DFT results

When CoRuPt2Ni4Si8 (#8) is calculated with GGA-PBEsol, the density of states within about 0.4 eV of the Fermi level is 0.346 states/eV per atom and the energy of mixing from CoPtNi2Si4 and RuPtNi2Si4 in the Pm structure is 12.36 meV/atom.
When a silicon-on-boron substitution (site 6 of 6) in B2NAs (#6) (16.7% Si) is calculated with DFT-LDA, the density of states within about 0.4 eV of the Fermi level is 0.166 states/eV per atom.
We ran r2SCAN meta-GGA on an arsenic-on-tin substitution (10-fold site) in ZrTiSn2 (#31) (1 in 16) and found that its density of states within about 0.4 eV of the Fermi level is 0.518 states/eV per atom.
We ran GGA-PBEsol on a neutral Ni vacancy in CoNi3Si8 (Pm-3m) (24-atom cell) and found that its density of states within about 0.4 eV of the Fermi level is 0.234 states/eV per atom.